With DFT (r2SCAN), we obtain for an O atom (bonded to 2 In and 1 Zn; 3.45 Å from the defect) at interstitial H (charge -1; as H on metal; nearest metals Zn at 1.7 Å, Zn at 1.8 Å, In at 3.1 Å, In at 3.4 Å and Zn at 3.7 Å) in amorphous InGaZnO4 of low density (5.24 g/cm³) (remark: such values missed their lab check; a learned potential made the glass; the structure isn't a minimum in HSE06; usually not the lowest form at this charge; includes a lasting rearrangement of the glass; the sign means little, as η is near 1) a ¹⁷O quadrupolar coupling constant C_Q of -4.74 MHz and an electric field gradient asymmetry parameter of 0.98.